Calculated properties

CrReO6 in P2_1/m by rev-vdW-DF2 (remark: doubtful) → D(E) averaged from about 0.4 eV below to about 0.4 eV above E_F 0.268 states/eV per atom
Sn4S7Te in P3m1, aluminum atom occupying a tin lattice site (site 4 of 4), x_Al = 25% by DFT-r2SCAN → D(E) averaged from about 0.4 eV below to about 0.4 eV above E_F 0.282 states/eV per atom
Cd2SSe in R-3m by DFT-PBE (remark: doubtful) → D(E) averaged from about 0.4 eV below to about 0.4 eV above E_F 0.128 states/eV per atom
Si4Ge3C in P-43m, aluminum atom occupying a silicon lattice site, x_Al = 12.5% by GFN1-xTB (tight binding) → D(E) averaged from about 0.4 eV below to about 0.4 eV above E_F 0.299 states/eV per atom
Ti2NbTa2C5 in C2/m, neutral carbon-site vacancy (next to 1 Nb, 2 Ta and 3 Ti), 30 atoms/cell by DFT-PBE → D(E) averaged from about 0.4 eV below to about 0.4 eV above E_F 0.315 states/eV per atom
AgCu2Sn in P2_1/m, neutral silver-site vacancy, 32 atoms/cell by DFT (LDA) → D(E) averaged from about 0.4 eV below to about 0.4 eV above E_F 0.262 states/eV per atom
SiSn in Cm, neutral oxygen interstitial, 30 atoms/cell by AM05 → D(E) averaged from about 0.4 eV below to about 0.4 eV above E_F 0.092 states/eV per atom
PtPdSi in C2/m by DFT-PBEsol → D(E) averaged from about 0.4 eV below to about 0.4 eV above E_F 0.336 states/eV per atom
Ga4P3N in P-43m by DFT-PBE (remark: doubtful) → D(E) averaged from about 0.4 eV below to about 0.4 eV above E_F 0.038 states/eV per atom
PdPt3Al3Ge in P1 by DFT-PBE → D(E) averaged from about 0.4 eV below to about 0.4 eV above E_F 0.234 states/eV per atom
Al3N2As in Imm2, neutral arsenic-site vacancy, 30 atoms/cell by DFT-PBE → D(E) averaged from about 0.4 eV below to about 0.4 eV above E_F 0.108 states/eV per atom
PbSnSe2Te in R3m, neutral antisite lead on the tin sublattice, 35 atoms/cell by DFT-r2SCAN → D(E) averaged from about 0.4 eV below to about 0.4 eV above E_F 0.420 states/eV per atom
Ta2VB6 in R-3m by DFT-r2SCAN → D(E) averaged from about 0.4 eV below to about 0.4 eV above E_F 0.382 states/eV per atom
beta-BaZn2As2 in I4/mmm, P substituting for As, 1 in 10 by DFT-r2SCAN → D(E) averaged from about 0.4 eV below to about 0.4 eV above E_F 0.031 states/eV per atom
GeSiCSn in R3m, neutral antisite tin on the silicon sublattice, 28 atoms/cell by DFT-PBEsol → D(E) averaged from about 0.4 eV below to about 0.4 eV above E_F 0.077 states/eV per atom
HfZr3N4 in Pm-3m by DFT-PBE → D(E) averaged from about 0.4 eV below to about 0.4 eV above E_F 0.317 states/eV per atom